Compound & System & Theory & Remark & Result \\
\hline
cleavage of the Si–O bond by aqueous F⁻ in the SiF₃-OSiH₃ cluster model of SiO₂ & 1 further explicit water, etchant at 1 mol/L, associative path & ωB97M-V/SMD//B3LYP-D4 & this method missed its lab check; with so few waters the barrier may be far off & ΔG‡ component at 25 °C from the electronic energy in vacuum 103.8 kJ mol⁻¹; continuum solvation contribution to ΔG‡ at 25 °C -31.3 kJ mol⁻¹; ZPE contribution to ΔG‡ at 25 °C -6.2 kJ mol⁻¹; thermal enthalpy contribution to the Gibbs free energy of activation at 25 °C -5.7 kJ mol⁻¹; entropic contribution (−TΔS‡) to the Gibbs free energy of activation at 25 °C 14.2 kJ mol⁻¹ \\
wet-etch step in which OH⁻(aq) breaks the Ge-Ge bond of Ge(SiH₃)₂(OH)-GeH₃ (cluster model of SiGe) & associative pathway, 3 additional explicit waters, etchant concentration 1 mol/L & ωB97M-V/SMD//B3LYP-D4 & this method missed its lab check; ωB97M-V's barriers for Ge and SiGe are far above those from measured etch rates & ΔG‡ component at 25 °C from the electronic energy in vacuum -41.8 kJ mol⁻¹; continuum solvation contribution to ΔG‡ at 25 °C 75.5 kJ mol⁻¹; ZPE contribution to ΔG‡ at 25 °C -2.9 kJ mol⁻¹ \\
the aqueous cleavage of the Si-P bond of SiH2(OH)-PH2 (a cluster model of phosphorus-doped silicon) by water (helped by H3PO4) & 3 further explicit waters, etchant at 1 mol/L, associative path & ωB97M-V/SMD//B3LYP-D4 & this method missed its lab check & ΔG‡ component at 25 °C from the electronic energy in vacuum 27.1 kJ mol⁻¹; continuum solvation contribution to ΔG‡ at 25 °C 3.9 kJ mol⁻¹; ZPE contribution to ΔG‡ at 25 °C -3.2 kJ mol⁻¹; thermal enthalpy contribution to the Gibbs free energy of activation at 25 °C -1.6 kJ mol⁻¹; entropic contribution (−TΔS‡) to the Gibbs free energy of activation at 25 °C 53.6 kJ mol⁻¹ \\
Ge-Ge bond cleavage by HF in the germanium cluster model GeH₂(GeH₃)-GeH₃ in water & cluster-continuum, 1 added explicit waters, etchant at 1 M, direct pathway without adduct intermediate & ωB97M-V/SMD//B3LYP-D4 & this method missed its lab check; ωB97M-V's barriers for Ge and SiGe are far above those from measured etch rates & ΔG‡ component at 25 °C from the electronic energy in vacuum 217.4 kJ mol⁻¹; continuum solvation contribution to ΔG‡ at 25 °C -46.2 kJ mol⁻¹; ZPE contribution to ΔG‡ at 25 °C -8.2 kJ mol⁻¹; thermal enthalpy contribution to the Gibbs free energy of activation at 25 °C 2.8 kJ mol⁻¹; entropic contribution (−TΔS‡) to the Gibbs free energy of activation at 25 °C 35.3 kJ mol⁻¹ \\
breaking of the gallium–oxygen bond by H₃PO₄ in water in the Ga(OH)₂(H₂O)–OZn(OH)(H₂O)₂ cluster model of indium, gallium, zinc or tin oxide (for example IGZO or ITO) & with 3 extra water molecules treated explicitly, 1 mol L⁻¹ etchant, direct pathway involving no adduct & ωB97M-V/SMD//B3LYP-D4 & this method missed its lab check; another path, with a much lower barrier, may be taken instead; the metal has fewer neighbors than in many solids, so may react far more easily than its film; the metal may hold too few waters; ωB97M-V's barriers on metals are below measured ones; forms with a further bridge, which can be much lower, were left out & ΔG‡ component at 25 °C from the electronic energy in vacuum 94.3 kJ mol⁻¹; continuum solvation contribution to ΔG‡ at 25 °C -46.2 kJ mol⁻¹; ZPE contribution to ΔG‡ at 25 °C -10.1 kJ mol⁻¹; thermal enthalpy contribution to the Gibbs free energy of activation at 25 °C -0.5 kJ mol⁻¹; entropic contribution (−TΔS‡) to the Gibbs free energy of activation at 25 °C 2.0 kJ mol⁻¹ \\
Si–Si scission by HF(aq) in Si(OH)₃-Si(OH)₃ (Si cluster model) & associative pathway, 3 additional explicit waters, etchant concentration 1 mol/L & ωB97M-V/SMD//B3LYP-D4 & this method missed its lab check & ΔG‡ component at 25 °C from the electronic energy in vacuum 2.8 kJ mol⁻¹; continuum solvation contribution to ΔG‡ at 25 °C 3.6 kJ mol⁻¹; ZPE contribution to ΔG‡ at 25 °C 16.0 kJ mol⁻¹; thermal enthalpy contribution to the Gibbs free energy of activation at 25 °C -5.0 kJ mol⁻¹; entropic contribution (−TΔS‡) to the Gibbs free energy of activation at 25 °C 62.1 kJ mol⁻¹ \\
HF₂⁻ attack on a Ti(OH)₃-OTi(OH)₃ cluster representing TiO₂ with Ti–O bond rupture in aqueous medium & plus 3 explicit H2O, etchant conc. 1 M, route beginning with attachment of the incoming group to the metal & ωB97M-V/SMD//B3LYP-D4 & this method missed its lab check; the metal has fewer neighbors than in many solids, so may react far more easily than its film; the metal may hold too few waters; ωB97M-V's barriers on metals are below measured ones; forms with a further bridge, which can be much lower, were left out & ΔG‡ component at 25 °C from the electronic energy in vacuum 88.7 kJ mol⁻¹; continuum solvation contribution to ΔG‡ at 25 °C -53.6 kJ mol⁻¹; ZPE contribution to ΔG‡ at 25 °C -5.6 kJ mol⁻¹; thermal enthalpy contribution to the Gibbs free energy of activation at 25 °C 0.6 kJ mol⁻¹; entropic contribution (−TΔS‡) to the Gibbs free energy of activation at 25 °C -0.4 kJ mol⁻¹ \\
Ge-Ge bond oxidation of GeH₂(GeH₃)-GeH₃ (germanium cluster model) by H₂O₂ with F⁻ in aqueous solution & 3 additional explicit water molecules, 1 M preassociated etchant, single-step oxidation & ωB97M-V/SMD//B3LYP-D4 & this method missed its lab check; ωB97M-V's barriers for Ge and SiGe are far above those from measured etch rates & ΔG‡ component at 25 °C from the electronic energy in vacuum 65.5 kJ mol⁻¹; continuum solvation contribution to ΔG‡ at 25 °C 56.0 kJ mol⁻¹; thermal enthalpy contribution to the Gibbs free energy of activation at 25 °C 1.3 kJ mol⁻¹ \\
aqueous cleavage of the Hf-N bond of Hf(NH2)3-NHHf(NH2)3 (a cluster model of a nitrogen-rich nitride of Hf) by H2O2 (keeping its O-O bond) & plus 3 explicit H2O, etchant conc. 1 M, route beginning with attachment of the incoming group to the metal & ωB97M-V/SMD//B3LYP-D4 & this method missed its lab check; rough, as its top isn't a saddle; the metal has fewer neighbors than in many solids, so may react far more easily than its film; the metal may hold too few waters; ωB97M-V's barriers on metals are below measured ones; forms with a further bridge, which can be much lower, were left out & ΔG‡ component at 25 °C from the electronic energy in vacuum 83.2 kJ mol⁻¹; continuum solvation contribution to ΔG‡ at 25 °C -29.7 kJ mol⁻¹; ZPE contribution to ΔG‡ at 25 °C 1.0 kJ mol⁻¹; thermal enthalpy contribution to the Gibbs free energy of activation at 25 °C -0.3 kJ mol⁻¹; entropic contribution (−TΔS‡) to the Gibbs free energy of activation at 25 °C -1.7 kJ mol⁻¹ \\
Si–Si bond scission by OH⁻ in water for the silicon model cluster Si(SiH₃)(OH)₂–SiH₃ & associative pathway, 6 additional explicit waters, etchant concentration 1 mol/L & ωB97M-V/SMD//B3LYP-D4 & this method missed its lab check & ΔG‡ component at 25 °C from the electronic energy in vacuum 96.7 kJ mol⁻¹; continuum solvation contribution to ΔG‡ at 25 °C -36.5 kJ mol⁻¹; ZPE contribution to ΔG‡ at 25 °C -11.9 kJ mol⁻¹; thermal enthalpy contribution to the Gibbs free energy of activation at 25 °C -2.4 kJ mol⁻¹; entropic contribution (−TΔS‡) to the Gibbs free energy of activation at 25 °C 7.4 kJ mol⁻¹ \\
cleavage of the scandium-nitrogen (Sc-N) bond of the ScN model cluster Sc(OH)F(H₂O)-NHSc(OH)₂(H₂O) by H₂O₂ in water, the O-O bond of H₂O₂ remaining whole & plus 3 explicit H2O, etchant conc. 1 M, route beginning with attachment of the incoming group to the metal & ωB97M-V/SMD//B3LYP-D4 & this method missed its lab check; the metal has fewer neighbors than in many solids, so may react far more easily than its film; the metal may hold too few waters; ωB97M-V's barriers on metals are below measured ones; forms with a further bridge, which can be much lower, were left out & ΔG‡ component at 25 °C from the electronic energy in vacuum 15.1 kJ mol⁻¹; continuum solvation contribution to ΔG‡ at 25 °C 40.2 kJ mol⁻¹; ZPE contribution to ΔG‡ at 25 °C -4.1 kJ mol⁻¹; thermal enthalpy contribution to the Gibbs free energy of activation at 25 °C -3.8 kJ mol⁻¹; entropic contribution (−TΔS‡) to the Gibbs free energy of activation at 25 °C 7.3 kJ mol⁻¹ \\
HF-induced splitting of In(OH)F(H₂O)-OIn(OH)₂(H₂O) (In₂O₃ model cluster) at its In–O bond with H₃O⁺ as co-reactant under aqueous conditions & pathway with the new ligand coordinating to the metal first, 3 additional explicit waters, preformed etchant complex at 1 mol/L & ωB97M-V/SMD//B3LYP-D4 & this method missed its lab check; a structure keeps a stray imaginary mode; the metal has fewer neighbors than in many solids, so may react far more easily than its film; the metal may hold too few waters; ωB97M-V's barriers on metals are below measured ones; forms with a further bridge, which can be much lower, were left out & ΔG‡ component at 25 °C from the electronic energy in vacuum 46.4 kJ mol⁻¹; continuum solvation contribution to ΔG‡ at 25 °C 14.7 kJ mol⁻¹; ZPE contribution to ΔG‡ at 25 °C -7.8 kJ mol⁻¹; thermal enthalpy contribution to the Gibbs free energy of activation at 25 °C 2.1 kJ mol⁻¹; entropic contribution (−TΔS‡) to the Gibbs free energy of activation at 25 °C -4.8 kJ mol⁻¹ \\
In(OH)₂(H₂O)–AsH₂ + H2O (aqueous In–As cleavage, InAs cluster model) & with 1 more explicit water, in pure H2O, by hydrolysis & ωB97M-V/SMD//B3LYP-D4 & this method missed its lab check; the metal has fewer neighbors than in many solids, so may react far more easily than its film; the metal may hold too few waters; ωB97M-V's barriers on metals are below measured ones & ΔG‡ component at 25 °C from the electronic energy in vacuum 62.6 kJ mol⁻¹; continuum solvation contribution to ΔG‡ at 25 °C 8.6 kJ mol⁻¹; ZPE contribution to ΔG‡ at 25 °C -6.1 kJ mol⁻¹; thermal enthalpy contribution to the Gibbs free energy of activation at 25 °C -4.3 kJ mol⁻¹; entropic contribution (−TΔS‡) to the Gibbs free energy of activation at 25 °C 44.0 kJ mol⁻¹ \\
aqueous oxidation of the Si-Si bond of SiH(NH2)2-SiH3 (a cluster model of silicon-rich nitride) by peracetic acid & multistep oxidation in 1 M etchant with 3 extra explicit solvent waters & ωB97M-V/SMD//B3LYP-D4 & this method missed its lab check & ΔG‡ component at 25 °C from the electronic energy in vacuum -23.6 kJ mol⁻¹; continuum solvation contribution to ΔG‡ at 25 °C -13.9 kJ mol⁻¹; ZPE contribution to ΔG‡ at 25 °C 16.1 kJ mol⁻¹; thermal enthalpy contribution to the Gibbs free energy of activation at 25 °C -2.0 kJ mol⁻¹; entropic contribution (−TΔS‡) to the Gibbs free energy of activation at 25 °C 56.3 kJ mol⁻¹ \\
aq. H₂O₂ oxidation of Ge(SiH₃)(OH)F-SiH₃ (Ge-Si bond, SiGe cluster model) & multistep oxidation in 1 M etchant with 3 extra explicit solvent waters & ωB97M-V/SMD//B3LYP-D4 & this method missed its lab check; rough, as its top isn't a saddle; ωB97M-V's barriers for Ge and SiGe are far above those from measured etch rates & ΔG‡ component at 25 °C from the electronic energy in vacuum 7.0 kJ mol⁻¹; continuum solvation contribution to ΔG‡ at 25 °C 17.8 kJ mol⁻¹; ZPE contribution to ΔG‡ at 25 °C -2.9 kJ mol⁻¹; thermal enthalpy contribution to the Gibbs free energy of activation at 25 °C -1.3 kJ mol⁻¹; entropic contribution (−TΔS‡) to the Gibbs free energy of activation at 25 °C 53.3 kJ mol⁻¹ \\
aqueous reaction Si(NHSiH₃)₂F-NHSiH₃ + H₃PO₄ + H₃O⁺ (Si–N cleavage, silicon nitride cluster model) & microsolvated by 3 additional H2O, c(preassociated etchant) = 1 mol/L, associative path & ωB97M-V/SMD//B3LYP-D4 & this method missed its lab check; ωB97M-V's Si-N barriers are far below those from measured etch rates & ΔG‡ component at 25 °C from the electronic energy in vacuum -58.5 kJ mol⁻¹; continuum solvation contribution to ΔG‡ at 25 °C 10.9 kJ mol⁻¹; ZPE contribution to ΔG‡ at 25 °C 18.3 kJ mol⁻¹; thermal enthalpy contribution to the Gibbs free energy of activation at 25 °C -0.4 kJ mol⁻¹ \\
OH⁻ attack on a Sn(OH)F₂-OSn(OH)₃ cluster representing SnO₂ with Sn–O bond rupture in aqueous medium & explicit solvation by 3 extra waters, 1 molar etchant, hydrolytic mechanism & ωB97M-V/SMD//B3LYP-D4 & this method missed its lab check; the metal has fewer neighbors than in many solids, so may react far more easily than its film; the metal may hold too few waters; ωB97M-V's barriers on metals are below measured ones; forms with a further bridge, which can be much lower, were left out & ΔG‡ component at 25 °C from the electronic energy in vacuum 39.7 kJ mol⁻¹; continuum solvation contribution to ΔG‡ at 25 °C 12.1 kJ mol⁻¹; ZPE contribution to ΔG‡ at 25 °C 1.1 kJ mol⁻¹; thermal enthalpy contribution to the Gibbs free energy of activation at 25 °C -1.5 kJ mol⁻¹; entropic contribution (−TΔS‡) to the Gibbs free energy of activation at 25 °C 2.2 kJ mol⁻¹ \\
aqueous Si–N hydrolysis of the Si(NH₂)₂(OH)-NHSiH₃ cluster model of SiN_x with water as the attacking species & 6 additional explicit water molecules, pure water, associative mechanism & ωB97M-V/SMD//B3LYP-D4 & this method missed its lab check; ωB97M-V's Si-N barriers are far below those from measured etch rates & ΔG‡ component at 25 °C from the electronic energy in vacuum 30.7 kJ mol⁻¹; continuum solvation contribution to ΔG‡ at 25 °C -50.7 kJ mol⁻¹; ZPE contribution to ΔG‡ at 25 °C 15.6 kJ mol⁻¹; thermal enthalpy contribution to the Gibbs free energy of activation at 25 °C -7.0 kJ mol⁻¹; entropic contribution (−TΔS‡) to the Gibbs free energy of activation at 25 °C 62.0 kJ mol⁻¹ \\